1. MgHfIn (P6$_{3}$/mmc): r²SCAN N(E$_{F}$) 0.30 per eV per atom
2. Hf$_{3}$NbN (Pm$\bar{3}$m): r²SCAN N(E$_{F}$) 0.51 per eV per atom
3. NiZrS2 (Pnma): r²SCAN N(E$_{F}$) 0.018 per eV per atom
4. Ca$_{2}$Sc$_{2}$Bi$_{2}$S (I4/mmm): r2SCAN+rVV10 N(E$_{F}$) 0.72 per eV per atom
5. Mg$_{5}$In$_{2}$Sn$_{2}$ (C2/m): r²SCAN N(E$_{F}$) 0.36 per eV per atom
6. Zr$_{5}$NiAs$_{3}$ (P6$_{3}$/mcm): r²SCAN N(E$_{F}$) 0.67 per eV per atom
7. CaLa$_{2}$Pd (Cmcm): r²SCAN N(E$_{F}$) 0.89 per eV per atom
8. Hf2Ti3Sn (Fmmm): r²SCAN N(E$_{F}$) 0.61 per eV per atom
9. CrFe5Ni6 (C2/m): r²SCAN N(E$_{F}$) 0.57 per eV per atom
10. PaPdPN (P4/nmm): r²SCAN N(E$_{F}$) 0.96 per eV per atom
11. C15 Au$_{2}$Pb: r²SCAN N(E$_{F}$) 0.18 per eV per atom
12. Y$_{6}$Rh$_{5}$Cu (Cmmm): r²SCAN N(E$_{F}$) 0.52 per eV per atom